Simulation summary

Task: estimate the HSEsol result for the In₄Ag₂Au₃ (112̄0) surface (P3m1) (slab thickness = 9.0 Å) (remark: doubtful).
Answer: DOS within ~0.2 eV of EF 0.380 states/eV per atom

Q: What does PBEsol give for the (11-20) surface of Ru3Co2Ni (P3m1) (6.6 Å film)?
A: The DOS within ~0.2 eV of EF is 1.325 states/eV per atom, the spin polarization around the Fermi energy is -33.29 % and the maximum spin magnetic moment on a single atom is 1.919 μ_B.

Task: estimate the mBEEF result for the GeSi₈C (112̄0) surface (R3m) (slab thickness = 7.4 Å).
Answer: DOS within ~0.2 eV of EF 0.175 states/eV per atom

Task: estimate the LDA result for Nb₂CN (Cmc2₁).
Answer: DOS within ~0.2 eV of EF 0.520 states/eV per atom

Q: What does r2SCAN+SOC give for the Cu₂RuTa (100) surface (I4/mmm) (slab thickness = 5.4 Å)?
A: The DOS within ~0.2 eV of EF is 0.846 states/eV per atom.

Q: What does r2SCAN give for the Pd₃S (100) surface (Cmcm) (slab thickness = 3.7 Å)?
A: The DOS within ~0.2 eV of EF is 0.942 states/eV per atom.

Task: estimate the PBEsol result for the In₃AsSb₂ (010) surface (C2/m) (slab thickness = 8.9 Å).
Answer: DOS within ~0.2 eV of EF 0.476 states/eV per atom

Q: What does r2SCAN+rVV10 give for the Pd₃Sb₂ (010) surface (Ibam) (slab thickness = 16.3 Å)?
A: The DOS within ~0.2 eV of EF is 0.386 states/eV per atom.

Task: estimate the PBEsol result for VZr₂N₃ (Immm).
Answer: DOS within ~0.2 eV of EF 0.499 states/eV per atom, spin polarization around the Fermi energy 23.86 % and maximum spin magnetic moment on a single atom 1.106 μ_B

Q: What does PBEsol give for the Ga₃Ni₂Ru (101) surface (P4/mmm) (slab thickness = 8.4 Å)?
A: The DOS within ~0.2 eV of EF is 0.556 states/eV per atom.

Task: estimate the HSE06 result for a slab cut parallel to the (100) plane of Bi₃Pd₂Sr₂ (approximately 11 Å thick, indexed in the unit cell of the ordered structure).
Answer: DOS within ~0.2 eV of EF 0.224 states/eV per atom

Q: What does WC give for Y₂MgCa (P4/mmm)?
A: The DOS within ~0.2 eV of EF is 1.183 states/eV per atom and the Fermi velocity averaged over the Fermi surface is 1.804 10⁵ m/s.

Q: What does BLYP give for Pd₂Sc₃ (P4/mbm)?
A: The DOS within ~0.2 eV of EF is 1.113 states/eV per atom.

Task: estimate the PBEsol result for the (001) surface of NdScGe (I4/mmm) (7.9 Å film) (remark: doubtful: the average over energy may be far from the value at the Fermi level itself, and can even change the other way).
Answer: DOS within ~0.2 eV of EF 2.433 states/eV per atom

Q: What does LDA give for the CuUGe (112̄0) surface (P6̄m2) (slab thickness = 4.1 Å)?
A: The DOS within ~0.2 eV of EF is 2.814 states/eV per atom, the spin polarization around the Fermi energy is 62.49 % and the maximum spin magnetic moment on a single atom is 1.719 μ_B.

Q: What does PBEsol give for the Ga₂Zn₄Y (100) surface (Cmmm) (slab thickness = 10.1 Å)?
A: The DOS within ~0.2 eV of EF is 0.382 states/eV per atom.

Q: What does rVV10 give for the Cu₂PdY₃ (110) surface (P4/mmm) (slab thickness = 7.3 Å)?
A: The DOS within ~0.2 eV of EF is 0.869 states/eV per atom.

Q: What does PBEsol give for the Pd₅Zr₃ (110) surface (P4/mmm) (slab thickness = 4.9 Å)?
A: The DOS within ~0.2 eV of EF is 0.832 states/eV per atom.

Q: What does HSE06 give for the Rh₄Ru (001) surface (I4/m) (slab thickness = 3.8 Å)?
A: The DOS within ~0.2 eV of EF is 1.046 states/eV per atom.

Q: What does r2SCAN+D4 give for MgLa2 (Cmcm)?
A: The DOS within ~0.2 eV of EF is 1.153 states/eV per atom.

Q: What does HISS give for the V₅S₄ (101) surface (I4/m) (slab thickness = 8.8 Å)?
A: The DOS within ~0.2 eV of EF is 0.287 states/eV per atom.

Task: estimate the r2SCAN result for the Ga₂ZnY₃ (110) surface (P4/mmm) (slab thickness = 9.9 Å).
Answer: DOS within ~0.2 eV of EF 0.630 states/eV per atom

Task: estimate the LDA result for the Zn₆Ti (0001) surface (R3̄m) (slab thickness = 13.8 Å).
Answer: DOS within ~0.2 eV of EF 0.474 states/eV per atom

Q: What does PBEsol give for the CoZrSi (010) surface (P2₁/m) (slab thickness = 5.7 Å)?
A: The DOS within ~0.2 eV of EF is 0.917 states/eV per atom.